First-principles data

r2SCAN predicts that Mo3Ta (space group Cmcm) has an E_form of -0.12 eV atom⁻¹.
HSE06 predicts that AgRu3Ti4 (space group Pmmm) has a calculated band gap of 0.00 eV.
HSE06 predicts that ZnSeF (space group C2) (+1.6% biaxial strain in the (001) plane) has a lattice constant a of 8.629 Å, a b-axis length of 6.663 Å, a lattice parameter c of 6.069 Å, a density of 3.861 g/cm^3, a mean nearest-neighbour distance of 2.083 Å and a shortest F–X distance (X in the first shell) of 1.928 Å.
PET-OMat-S (machine-learned potential) predicts that IrNiTa10 (space group P-1) has an incompressibility of 207 GPa.